r²SCAN+rVV10 predicts that phenylamine on clean GaAs(110) (molecular adsorption, coverage 0.74 nm⁻²) has a largest change in C-C bond length on adsorption of -0.010 Å.